Computed values

When the V_Ga–N_O pair in β-gallium(III) oxide [C2/m] (charge -1, spin 1/2, on the Ga site with 4 O at a mean 1.84 Å and the O site with 3 Ga at a mean 1.87 Å, about C1 symmetry, nucleus: Ga with 6 O at 1.89 to 2.14 Å, 4.28 Å from the atom with the most spin) is calculated with HSE (remark: this charge is never the stable one; the isotropic part lacks core polarization), the ⁶⁹Ga isotropic hyperfine coupling is 7.41 MHz and the axial hyperfine coupling constant b of ⁶⁹Ga (with A∥ = a + 2b) is 1.04 MHz. When an O atom (neighbours Zn at 1.91 Å (which has 4 O), Zn at 1.92 Å (4 O), Zn at 1.97 Å (4 O), Zn at 2.08 Å (4 O)) in amorphous InGaZnO₄ quenched at 270 K/ps (quenched sample no. 2, free of defects, convolved with a 1 eV broadening function, energies calibrated on the observed peak of ZnO) is calculated with r²SCAN with a full core hole (remark: such values missed their lab check; a learned potential made the glass), the E_onset (O K-edge, σ = 0.25 Mb) is 532.26 eV, the centre of gravity of the oxygen K-edge X-ray absorption spectrum over 528–548 eV is 538.56 eV, the photon energy of the 1st of 3 absorption maxima at the oxygen K edge is 534.8 eV, the O K-edge XAS peak position (peak 2 of 3) is 538.0 eV and the O K-edge photoabsorption peak location (no. 3 of 3) is 545.6 eV. We ran r²SCAN on an N dangling bond (backed by two Si) with added H near the interface of Si2N2O on Si(001) (4.7 Å into the amorphous Si2N2O from interface 2) (remark: one site in one model; shallow levels aren't counted; a lower structure may be missing) and found that its q for all E_F within the Si band gap is 0.00 e. We ran transition-state theory on r²SCAN+rVV10 on the reaction O-H* + Hf(NEtMe)4 → O-Hf(NEtMe)3* + HNEtMe (Hf(NEtMe)4 = tetrakis(ethylmethylamido)hafnium) at a full inhibitor layer of acetylacetone (enol) (bound by Hacac + OH* → C5H7O2* + H2O; 3.3 per nm²), less one molecule per cell, on a-HfO₂ slab with 6.7 surface OH per nm² (1.19 nm² supercell, gas pressure 10 Pa) (remark: not checked against measurements; crowded by its periodic images; one patch of a glass that a learned potential made; with estimated vibrations) and found that its Arrhenius activation energy for reaction from the adsorbed state (250 °C) is 1.66 eV, its log₁₀ of the Arrhenius prefactor for the surface reaction starting from the adsorbed state, in s⁻¹, at 250 °C is 8.0 and its log10 of the rate constant from the adsorbed state in s⁻¹ at 250 °C is -8.0. We ran r²SCAN on an unsupported (111) film with a thickness of 0.93 nm, made of cubic nickel disilicide (NiSi₂) [Fm3̄m] (9 atomic layers thick, terminated on each side by Si 0.78 Å above the next Ni plane before relaxation, current in the [101̄] direction at 300 K) (remark: not checked against measurements) and found that its ballistic electrical conductance per unit width with a rigid -0.2 eV shift of the Fermi level is 5.17 G₀/nm, its ballistic electrical conductance per unit width with a rigid -0.1 eV shift of the Fermi level is 5.44 G₀/nm, its ballistic electrical conductance per unit width with a rigid +0.1 eV shift of the Fermi level is 8.07 G₀/nm and its ballistic electrical conductance per unit width with a rigid +0.2 eV shift of the Fermi level is 9.10 G₀/nm. We ran optB88-vdW//rev-vdW-DF2 on Hf(NH)F₃(ads) on HfN(100) with Hf/N termination (remark: the same calculation in rev-vdW-DF2 missed its lab check) and found that its ΔE_f [Hf(s), HF(g), NH₃(g), H₂(g) reference] is -9.42 eV. We ran r²SCAN on wurtzite GaN doped with 25% Sc on the cation sites ((0001)-oriented film at -3% biaxial strain, single Ga₃₆Sc₁₂N₄₈ special quasirandom structure, monodomain) (remark: the same calculation in r2SCAN+rVV10 missed its lab check) and found that its substrate-clamped piezoelectric constant d33,f in the out-of-plane direction is 1.93 pm/V. When the etch step (*Si)SiH2Cl → *SiCl + SiH2(g) (SiH2 leaving) on Si(111) with a monolayer of H (one on each outermost Si atom) (supercell cross-section 1.15 nm²) is calculated with HSE06-D3(BJ)//r²SCAN+rVV10 (remark: r2SCAN+rVV10 missed its lab check on barriers; a lower path may exist; the products lie above the transition state; the saddle covers only part of the step; the saddle may be that of another motion), the ΔE‡ is 2.36 eV and the overall energy barrier (largest increase from any state to a subsequent one, including desorption) is 3.01 eV. When the reaction O(g) → O(surface) on Si0.5Ge0.5(100)-(2×1), with one H on each dimer atom, after adsorbing 0.8 O per nm² (1.23 nm² cell) is calculated with RPBE//r²SCAN+rVV10 (remark: r2SCAN+rVV10 missed its lab check on metals; a rebuilt layer, which a real surface needn't reach; one random arrangement of the alloy), the coverage-averaged reaction energy, 0 → this coverage is -5.87 eV. We ran r²SCAN on an O atom (bonded to 2 In and 1 Zn at 1.93 to 2.03 Å) in amorphous In-Zn oxide (In:Zn = 5:1) (defect-free, quenched sample 1) (remark: such values missed their lab check; a learned potential made the glass) and found that its ¹⁷O quadrupole coupling constant (C_Q) is 5.30 MHz and its electric field gradient asymmetry parameter is 0.46. When an isolated pair of neutral Al and Zn atoms (lowest electronic state found, head-on collision, by centre-of-mass energy) is calculated with scalar-relativistic CCSD(T) (remark: not checked against measurements), the r_min at 1000 eV is 0.457 Å and the r_min at 3000 eV is 0.3034 Å. We ran CCSD(T)//ωB97X-D3(BJ) on the gas-phase dissociative ionization e⁻ + TaFCl3 → TaCl3⁺ + F + 2 e⁻ (remark: not checked against measurements) and found that its thermochemical reaction threshold ΔE(0 K) is 13.39 eV.